Experimentally, SiO2 (amorphous) has an electron mass of 0.5 m_e (film, tunnelling effective mass, thermally grown thin oxide, Fowler-Nordheim tunnelling). When high cristobalite (silica) (+1.2% uniaxial deformation along [001]) is calculated with PBEsol, the effective mass of electrons is 0.59 m0. We ran HSE06 on RbKCl2 (space group P4/mmm) (+1% uniaxial deformation along [100]) and found that its computed bandgap is 6.17 eV. When WMo6 (space group Fmmm) (+0.75% (001) biaxial strain) is calculated with EAM (force field), the strain energy E_s is 2.510 meV per atom and the mean in-plane normal stress in the tension-positive convention is 3.370 GPa. When a 2D slab of GeSSe (strained +1% along both in-plane axes) is calculated with HSE06 (remark: doubtful), the E_vac − E_CBM is 5.81 eV. When vacancy-ordered double perovskite cesium hexachloroplatinate (+0.5% uniaxial deformation along [111]) is calculated with PBEsol, the static relative permittivity is 5.6. We ran PBE on Sc8InGaN10 (space group P-1) and found that its effective mass of electrons is 0.35 m0. When CsCl-type TaW is calculated with PBEsol (remark: doubtful: it includes the strain energy of another functional's geometry), the E − E(Amm2) is -26.82 meV per atom. When TiSiO4 (space group C2) (+2% biaxial strain in the (001) plane) is calculated with PBEsol, the strain energy E_s is 8.178 meV per atom and the mean in-plane normal stress in the tension-positive convention is 3.248 GPa. When MgCdSSe (space group Pmm2) is calculated with PBEsol (remark: without LO-TO splitting), the top zone-centre optical mode is 332 cm⁻¹. We ran PET-MAD-S 1.6 (machine-learned potential) on TaNb2C3 (space group Immm) and found that its bulk modulus B_0 is 230 GPa. When SnGe9 (space group Imm2) (at 6 GPa) is calculated with PBE+D3, the electronic DOS in a window of about ±0.2 eV centered on the Fermi energy is 0.016 states/eV per atom. When Sn2CGe (space group R3m) is calculated with PET-MAD-S 1.6 (machine-learned potential) (remark: without LO-TO splitting), the top zone-centre optical mode is 590 cm⁻¹. We ran LDA on Cu2SbBr (space group P3m1) (P = 0.5 GPa) and found that its V/N is 22.3 Å3/atom. We ran LDA on Mg7La (space group P4/mmm) (under biaxial strain of +2% in the (001) plane, other dimensions fixed) and found that its electronic density of states at the Fermi level N(E_F) is 0.565 states/eV per atom. We ran PBEsol on Pb3Zn2S3Se2 (space group R3m) (keeping the Cd3Zn2S3Se2 lattice) (remark: doubtful: a control may not isolate what it is meant to, or may not be quite as described) and found that its harmonic average of the effective mass of holes over crystal directions is 0.779 m0. When Sc2SnO5 (space group Cmcm) is calculated with r2SCAN (remark: doubtful: it includes the strain energy of another functional's geometry), the formation energy is -3.13 eV per atom. When Cd3SeTe2 (space group I-4m2) is calculated with LDA, the Voigt–Reuss–Hill shear modulus is 14.37 GPa, the modulus of elasticity (Hill average) is 39.45 GPa, the elastic stiffness constant C11 is 76.20 GPa, the elastic stiffness constant C12 is 34.19 GPa and the elastic stiffness constant C13 is 45.95 GPa. When calcite-type aluminum orthoborate is calculated with PBE, the computed smallest valence-to-conduction band gap at the same k-point is 5.892 eV. When NaMgHBr2 (space group P2/m) is calculated with HSE06@PBE, the computed smallest valence-to-conduction band gap at the same k-point is 5.054 eV. When InAuS3 (space group Cc) (-0.75% (001) biaxial strain) is calculated with PET-OMAD-S (machine-learned potential), the strain energy E_s is 0.401 meV per atom and the mean in-plane normal stress in the tension-positive convention is -0.357 GPa. Measurements on unstrained Y (α, P63/mmc) find a band gap of 0 eV (a metal, no gap). We ran PBE on hcp Y (space group P63/mmc) (+2.4% biaxial strain in the (0001) plane) and found that its computed bandgap is 0.00 eV. When fluorite-type platinum dialuminide (space group Fm-3m) (keeping the PtGa2 lattice) is calculated with r2SCAN, the elastic stiffness constant C44 is 50.14 GPa, the isotropic Poisson ratio (VRH) is 0.350, the longitudinal wave speed c_L in a polycrystal is 4.920 km s⁻¹, the S-wave velocity of the polycrystalline material is 2.362 km s⁻¹ and the θ_D from elastic constants is 305.1 K. We ran PBEsol on BaLaCd10 (space group Pmmm) and found that its calculated density is 7.776 g/cm³, its avg. NN distance r_NN is 3.004 angstrom, its unit cell dimension a is 4.934 angstrom, its unit-cell edge length b is 7.062 angstrom, its lattice parameter c is 8.583 angstrom and its mean first-shell distance at the Cd site is 3.211 angstrom. When lithium hydroxide (space group P4/nmm) (under biaxial strain of +2% in the (001) plane, other dimensions fixed) is calculated with HSE06@PBE, the computed bandgap is 6.07 eV.